Computed values

Q: What does DFT-r2SCAN give for La$_{2}$CoAu (R-3m)?
A: The absorption cross section per unit volume of a small sphere in water from 400 to 700 nm is 18 μm²/μm³ and the absorption cross section per unit volume of a small sphere in water from 700 to 1350 nm is 4.0 μm²/μm³.

Q: What does DFT-r2SCAN give for WNi$_{9}$In$_{2}$ (P4/mmm)?
A: The absorption cross section per unit volume of a small sphere in water from 400 to 700 nm is 13 μm²/μm³ and the absorption cross section per unit volume of a small sphere in water from 700 to 1350 nm is 2.9 μm²/μm³.

Task: estimate the DFT-r2SCAN result for Mg2Pd2In (R-3m).
Answer: absorption cross section per unit volume of a small sphere in water from 400 to 700 nm 28 μm²/μm³ and absorption cross section per unit volume of a small sphere in water from 700 to 1350 nm 4.2 μm²/μm³

Task: estimate the DFT-r2SCAN result for LaNb2Ru2 (I4/mmm).
Answer: absorption cross section per unit volume of a small sphere in water from 400 to 700 nm 9.8 μm²/μm³ and absorption cross section per unit volume of a small sphere in water from 700 to 1350 nm 5.0 μm²/μm³

Q: What does DFT-r2SCAN give for Ag$_{7}$Au$_{2}$ (P-31m)?
A: The absorption cross section per unit volume of a small sphere in water from 400 to 700 nm is 50 μm²/μm³ and the absorption cross section per unit volume of a small sphere in water from 700 to 1350 nm is 0.59 μm²/μm³.

Q: What does DFT-r2SCAN give for magnesium silver antimonide (MgAgSb) (Pnma)?
A: The absorption cross section per unit volume of a small sphere in water from 400 to 700 nm is 7.7 μm²/μm³ and the absorption cross section per unit volume of a small sphere in water from 700 to 1350 nm is 1.4 μm²/μm³.

Task: estimate the r2SCAN+rVV10 result for CuPtSe$_{4}$ (C2/m).
Answer: absorption cross section per unit volume of a small sphere in water from 400 to 700 nm 16 μm²/μm³ and absorption cross section per unit volume of a small sphere in water from 700 to 1350 nm 3.9 μm²/μm³

Q: What does DFT-r2SCAN give for Ir3Sn7 (Im-3m)?
A: The absorption cross section per unit volume of a small sphere in water from 400 to 700 nm is 7.2 μm²/μm³ and the absorption cross section per unit volume of a small sphere in water from 700 to 1350 nm is 2.9 μm²/μm³.

Task: estimate the DFT-r2SCAN result for Sc$_{2}$PS (R-3m).
Answer: absorption cross section per unit volume of a small sphere in water from 400 to 700 nm 13 μm²/μm³ and absorption cross section per unit volume of a small sphere in water from 700 to 1350 nm 21 μm²/μm³

Task: estimate the DFT-r2SCAN result for Ti$_{4}$InC$_{3}$ (P6$_{3}$/mmc).
Answer: absorption cross section per unit volume of a small sphere in water from 400 to 700 nm 12 μm²/μm³ and absorption cross section per unit volume of a small sphere in water from 700 to 1350 nm 4.5 μm²/μm³

Q: What does DFT-r2SCAN give for Zn3Al (C2/m)?
A: The absorption cross section per unit volume of a small sphere in water from 400 to 700 nm is 6.9 μm²/μm³ and the absorption cross section per unit volume of a small sphere in water from 700 to 1350 nm is 0.56 μm²/μm³.

Q: What does DFT-r2SCAN give for TaMoGaC (P-6m2)?
A: The absorption cross section per unit volume of a small sphere in water from 400 to 700 nm is 14 μm²/μm³ and the absorption cross section per unit volume of a small sphere in water from 700 to 1350 nm is 4.7 μm²/μm³.

Task: estimate the r2SCAN+rVV10 result for LaSnS (P4/nmm).
Answer: absorption cross section per unit volume of a small sphere in water from 400 to 700 nm 23 μm²/μm³ and absorption cross section per unit volume of a small sphere in water from 700 to 1350 nm 5.8 μm²/μm³

Task: estimate the DFT-r2SCAN result for Co$_{2}$Pt$_{3}$Zn (P4/mmm).
Answer: absorption cross section per unit volume of a small sphere in water from 400 to 700 nm 13 μm²/μm³ and absorption cross section per unit volume of a small sphere in water from 700 to 1350 nm 4.6 μm²/μm³

Q: What does DFT-r2SCAN give for Ni$_{2}$AuAl (Pmmn)?
A: The absorption cross section per unit volume of a small sphere in water from 400 to 700 nm is 19 μm²/μm³ and the absorption cross section per unit volume of a small sphere in water from 700 to 1350 nm is 5.7 μm²/μm³.

Q: What does DFT-r2SCAN give for Pd$_{3}$InP (P1)?
A: The absorption cross section per unit volume of a small sphere in water from 400 to 700 nm is 18 μm²/μm³ and the absorption cross section per unit volume of a small sphere in water from 700 to 1350 nm is 5.0 μm²/μm³.

Q: What does DFT-r2SCAN give for niobium monosulfide (NbS) (Cm)?
A: The absorption cross section per unit volume of a small sphere in water from 400 to 700 nm is 11 μm²/μm³ and the absorption cross section per unit volume of a small sphere in water from 700 to 1350 nm is 3.1 μm²/μm³.

Task: estimate the DFT-r2SCAN result for YAu2Ge2 (I4/mmm).
Answer: absorption cross section per unit volume of a small sphere in water from 400 to 700 nm 14 μm²/μm³ and absorption cross section per unit volume of a small sphere in water from 700 to 1350 nm 6.0 μm²/μm³

Q: What does DFT-r2SCAN give for La$_{3}$Ag$_{4}$Sn$_{4}$ (Immm)?
A: The absorption cross section per unit volume of a small sphere in water from 400 to 700 nm is 13 μm²/μm³ and the absorption cross section per unit volume of a small sphere in water from 700 to 1350 nm is 4.6 μm²/μm³.

Q: What does DFT-r2SCAN give for CaCu$_{6}$Sb$_{2}$ (P4/mmm)?
A: The absorption cross section per unit volume of a small sphere in water from 400 to 700 nm is 21 μm²/μm³ and the absorption cross section per unit volume of a small sphere in water from 700 to 1350 nm is 8.2 μm²/μm³.

Q: What does DFT-r2SCAN give for Mg$_{2}$GaSn$_{3}$ (P4/mmm)?
A: The absorption cross section per unit volume of a small sphere in water from 400 to 700 nm is 6.7 μm²/μm³ and the absorption cross section per unit volume of a small sphere in water from 700 to 1350 nm is 1.5 μm²/μm³.

Task: estimate the DFT-r2SCAN result for V$_{6}$Mo$_{5}$Pd (Immm).
Answer: absorption cross section per unit volume of a small sphere in water from 400 to 700 nm 9.9 μm²/μm³ and absorption cross section per unit volume of a small sphere in water from 700 to 1350 nm 2.9 μm²/μm³

Task: estimate the DFT-r2SCAN result for NbPd7 (I4/mmm).
Answer: absorption cross section per unit volume of a small sphere in water from 400 to 700 nm 11 μm²/μm³ and absorption cross section per unit volume of a small sphere in water from 700 to 1350 nm 2.6 μm²/μm³

Task: estimate the DFT-r2SCAN result for ZnSn (P6$_{3}$/mmc).
Answer: absorption cross section per unit volume of a small sphere in water from 400 to 700 nm 7.9 μm²/μm³ and absorption cross section per unit volume of a small sphere in water from 700 to 1350 nm 1.2 μm²/μm³

Q: What does DFT-r2SCAN give for Zr$_{5}$Pb$_{3}$Ge (P6$_{3}$/mcm)?
A: The absorption cross section per unit volume of a small sphere in water from 400 to 700 nm is 12 μm²/μm³ and the absorption cross section per unit volume of a small sphere in water from 700 to 1350 nm is 4.7 μm²/μm³.

Q: What does r2SCAN+U give for infinite-layer NdNiO$_{2}$?
A: The absorption cross section per unit volume of a small sphere in water from 400 to 700 nm is 9.3 μm²/μm³ and the absorption cross section per unit volume of a small sphere in water from 700 to 1350 nm is 9.5 μm²/μm³.

Task: estimate the r2SCAN+rVV10 result for monoclinic tantalum trisulfide.
Answer: absorption cross section per unit volume of a small sphere in water from 400 to 700 nm 5.3 μm²/μm³ and absorption cross section per unit volume of a small sphere in water from 700 to 1350 nm 3.9 μm²/μm³

Task: estimate the DFT-r2SCAN result for NbCoRuGa (F-43m).
Answer: absorption cross section per unit volume of a small sphere in water from 400 to 700 nm 5.8 μm²/μm³ and absorption cross section per unit volume of a small sphere in water from 700 to 1350 nm 3.0 μm²/μm³

Task: estimate the DFT-r2SCAN result for La$_{2}$Rh$_{3}$PtSn$_{4}$ (P-4m2).
Answer: absorption cross section per unit volume of a small sphere in water from 400 to 700 nm 23 μm²/μm³ and absorption cross section per unit volume of a small sphere in water from 700 to 1350 nm 8.1 μm²/μm³

Q: What does DFT-r2SCAN give for Zr$_{4}$PdZn (I422)?
A: The absorption cross section per unit volume of a small sphere in water from 400 to 700 nm is 17 μm²/μm³ and the absorption cross section per unit volume of a small sphere in water from 700 to 1350 nm is 4.0 μm²/μm³.

Task: estimate the DFT-r2SCAN result for Y$_{3}$PdIn$_{3}$Ge$_{2}$ (P-62m).
Answer: absorption cross section per unit volume of a small sphere in water from 400 to 700 nm 12 μm²/μm³ and absorption cross section per unit volume of a small sphere in water from 700 to 1350 nm 4.6 μm²/μm³

Task: estimate the DFT-r2SCAN result for Sr$_{2}$Cu$_{6}$Sb$_{5}$ (I4/mmm).
Answer: absorption cross section per unit volume of a small sphere in water from 400 to 700 nm 13 μm²/μm³ and absorption cross section per unit volume of a small sphere in water from 700 to 1350 nm 5.3 μm²/μm³